Calculated properties

At the r2SCAN+rVV10 level, chromium manganese selenide (CrMnSe4) (No. 12) shows a magnetic moment of 0.9 μB per atom.

At the r²SCAN level, WV2CrN4 (Cmmm) shows a magnetic moment of 0.7 μB per atom.

According to PBEsol, MoCrIr6 (P4/mmm) has a magnetic moment of 0.2 μB per atom.

At the LDA level, manganese selenide (MnSe2) (No. 166) (at the lattice parameters of MnS2) shows a magnetic moment of 0.8 μB per atom. Experimentally, MnSe2 (P-3m1) has a saturation moment per atom of 1.3 μB (monolayer, film, approximate, MBE-grown on GaSe-seeded GaAs).

At the r²SCAN level, MnPt4CoNi3 (Imm2) (+3% biaxial strain in the (001) plane) shows a magnetic moment of 1.0 μB per atom.

At the LDA level, GaAlZnCu4Mn (No. 123) shows a magnetic moment of 0.4 μB per atom.

At the PBEsol level, manganese ruthenium silicide (MnRuSi) (No. 8) (at the lattice parameters of MnFeSi) shows a magnetic moment of 0.0 μB per atom.

According to r²SCAN, MnAgCuCa2O2S2 (No. 119) has a magnetic moment of 0.5 μB per atom.

At the PBEsol level, TiSc2SbO6 (No. 146) shows a magnetic moment of 0.1 μB per atom.

At the r²SCAN level, Y2MnNi4P3 (P-4m2) shows a magnetic moment of 0.4 μB per atom.

According to LDA, the Mn-Fe-Co compound Mn5Fe2Co3 (No. 123) has a magnetic moment of 1.8 μB per atom.

At the HISS level, the Ti-Mn-Fe compound Ti2MnFe (No. 225) shows a magnetic moment of 0.0 μB per atom.

At the TM level, the U-Pt compound UPt (No. 63) (remark: doubtful: a label or description may not fit the structure that was computed) shows a magnetic moment of 0.5 μB per atom. In the lab, UPt (Cmcm) shows a saturation moment per atom of 0.113 μB (CrB type).

At the v2-sregTM level, rubidium lithium chromium oxide (RbLi2CrO4) (No. 121) ((110)-layered antiferromagnetic order) shows a magnetic moment of 0.0 μB per atom.

According to r²SCAN, the Hf-Fe-Co compound Hf3FeCo2 (No. 164) has a magnetic moment of 0.3 μB per atom.

At the PBEsol level, the Fe-Ni-In-Ga compound Fe4Ni8In3Ga (No. 221) shows a magnetic moment of 0.9 μB per atom.